Computed values

single N-for-O substitution in an amorphous oxide with cation composition In:Ga:Zn = 2:1:1, 0 charge state, N coordinated to three In atoms at 2.04, 2.08 and 2.11 Å by r2SCAN (remark: a learned potential made the glass) => Bader charge of that N -1.07 e
one N atom replacing one O atom in a-In2O3, 0 charge state, N coordinated to three In atoms at 2.10, 2.16 and 2.17 Å by r2SCAN (remark: a learned potential made the glass) => Bader charge of that N -1.14 e
one N atom replacing one O atom in a-Ga2O3, 0 charge state, N coordinated to three Ga atoms at 1.89, 1.92 and 1.92 Å by r2SCAN (remark: a learned potential made the glass) => Bader charge of that N -1.18 e
N on O's site in amorphous In-Zn oxide (In:Zn = 1:3), charge 0, with N bonded to Zn at 1.95 Å, Zn at 1.98 Å, In at 2.17 Å, In at 2.39 Å by r2SCAN (remark: a learned potential made the glass) => Bader charge of that N -1.23 e
N on O's site in amorphous Ga-Zn oxide (Ga:Zn = 2:1), charge 0, with N bonded to Ga at 1.91 Å, Ga at 1.95 Å, Ga at 1.95 Å by r2SCAN (remark: a learned potential made the glass) => Bader charge of that N -1.25 e
single N-for-O substitution in an amorphous oxide with cation composition In:Ga:Zn = 1:1:2, charge 0, bonds r(Ga–N) = 1.85 Å and 1.90 Å, r(Zn–N) = 1.91 Å by r2SCAN (remark: a learned potential made the glass) => Bader charge of that N -1.19 e
single N-for-O substitution in an amorphous oxide with cation composition In:Ga:Zn = 3:1:1, charge 0, with N bonded to In at 2.14 Å, In at 2.23 Å, In at 2.28 Å, In at 2.60 Å by r2SCAN (remark: a learned potential made the glass) => Bader charge of that N -1.21 e
N on O's site in amorphous InGaZnO4 of low density (4.75 g/cm³), charge 0, with N bonded to Ga at 1.87 Å, In at 2.10 Å, In at 2.24 Å by r2SCAN (remark: a learned potential made the glass) => Bader charge of that N -1.12 e